Computed values

Formula & Symmetry & System & Theory & Remark & Net moment [μB/atom] \\
\hline
Rb$_{3}$MnO$_{4}$ & I-42m & at 1 GPa & DD-r²SCANH & - & 0.25 \\
Fe$_{5}$Ir & P4/mmm & - & OFR2 & - & 2.18 \\
CrMnCo$_{4}$Al$_{2}$ & P4/mmm & - & HSE06 hybrid DFT & doubtful: the cell isn't fully relaxed & 1.50 \\
MgPbMn$_{2}$Te$_{4}$ & R3m & - & r2SCAN meta-GGA & not the ground state & 1.25 \\
Sc3FeO6 & Cmc21 & spins alternating (001) planes & DFT (PBEsol) & - & 0.00 \\
Mo$_{3}$S$_{2}$Te$_{4}$ & P3m1 & on the lattice of Sn3S2Te4 & DFT-LDA & - & 0.44 \\
MnCr$_{2}$GeS$_{6}$ & R3 & R3 order with 38% unlike pairs & DFT (PBEsol) & - & 0.70 \\
VFeAs2 & Pmc21 & spins up-down-up-down & HSE06 hybrid DFT & - & 0.00 \\
UPtGa5 & P4/mmm & - & HSE06 hybrid DFT & doubtful & 0.29 \\
Cd$_{3}$MnS$_{3}$Se & Amm2 & - & PBEsol+SOC & - & 0.62 \\
Mn3Pt2Fe3 & R-3m & - & r2SCAN meta-GGA & not the ground state & 2.68 \\
VNi$_{2}$Ge & I4/mmm & - & LDA (VWN) & - & 0.14 \\